DFT results

Within DFT (r2SCAN), Cs3Ge (space group P1, no. 1) is found to have a shear modulus of 1 GPa and a Young's modulus of 2 GPa.